DFT results

1. ordered In0.5Ga0.25Al0.25As (No. 160): PBEsol ρ_calc 5.099 g/cc, mean NN distance 2.513 angstrom, lattice constant a 4.160 angstrom, lattice parameter c 40.82 angstrom, avg. NN distance at the As site (4 neighbors) 2.550 angstrom
2. B2 RuSi: WC (remark: doubtful) DOS within ~0.2 eV of EF 0.113 states/eV per atom
3. spinel LiO4V2, -4.5% axial strain in the [001] direction: CHGNet 0.3.0 (machine-learned potential) energy relative to the unstrained structure 0.703 meV atom⁻¹, axial stress under uniaxial loading (tensile positive) -1.022 GPa
4. Ni2Ag3Cu2Ga (Pmmm), -3% biaxial strain in the (001) plane, other dimensions held: PBE mean NN distance 2.582 angstrom, shortest Cu–X distance (X in the first shell) 2.590 angstrom, longest Cu bond length in the first coordination shell 2.701 angstrom
5. ordered Hf0.5Zr0.5Se2 (No. 119), +2.25% biaxial strain in (001), no Poisson relaxation: MS2 theoretical band gap 0.2 eV
6. ordered K0.5Na0.5HO (No. 6): PBE theoretical smallest direct gap 2.975 eV
7. ZrFe6Si6 (Cmmm), +2.25% uniaxial strain along [1-100]: r2SCAN DOS within ~0.4 eV of EF 0.617 states/eV per atom, highest spin magnetic moment among all atomic sites 2.045 μB
8. vanadium dioxide (No. 62): PBEsol total magnetic moment per atom 0.3 μB per atom